- Hf$_{0.5}$Zr$_{0.5}$O$_2$/SiO$_2$ on a (001)-oriented silicon substrate, Zr atom (bonded to 5 O at 2.00 to 2.37 Å and 1 H at 2.28 Å; bonded to the added H; 4.8 Å into the amorphous Hf0.5Zr0.5O2 from the SiO2/Hf0.5Zr0.5O2 interface nearest the channel's upper face) at interstitial H (charge -1; 4.4 Å into the amorphous Hf0.5Zr0.5O2 from the SiO2/Hf0.5Zr0.5O2 interface nearest the channel's lower face) in a stack: HSE06 ΔSCF (remark: atoms' shifts narrowly missed their lab check; one small model of the interface; includes a wider rearrangement of the stack; without the defect, a final state kept from drawing electrons into an empty level; a final state kept from drawing electrons into an empty level) Zr 3d CLS vs. the same atom with the defect absent -0.39 eV